First-principles data

hafnon (HfSiO4), complex of titanium at the hafnium position and aluminum at the silicon position (Ti_Hf–Al_Si), charge +1, spin 1, about C1 symmetry, nucleus: Ti with 8 O at 1.94 to 2.35 Å, part of the defect, 4.49 Å from the atom with the most spin; r²SCAN on HSE06 geometries (remark: not checked against measurements; the sign means little, as η is near 1); e²qQ/h of ⁴⁷Ti -39.6 MHz
anatase TiO2, cobalt at the titanium position (Co_Ti), charge 0, spin 1/2, about C2v symmetry, nucleus: Ti with 6 O at 1.92 to 2.00 Å, 3.03 Å from the atom with the most spin, mean of 2 alike; HSE06 (remark: not checked against measurements; a lower, rearranged state exists); e²qQ/h of ⁴⁷Ti -10.7 MHz; EFG asymmetry parameter η 0.85
rock-salt MgO, complex of a hydrogen interstitial and titanium at the magnesium position (H_i–Ti_Mg), charge 0, spin 1/2, about Cs symmetry, nucleus: Ti with 1 H at 1.62 Å and 6 O at 2.15 to 2.18 Å, part of the defect and with the most spin; HSE06 (remark: not checked against measurements); e²qQ/h of ⁴⁷Ti 46.8 MHz; EFG asymmetry parameter η 0.67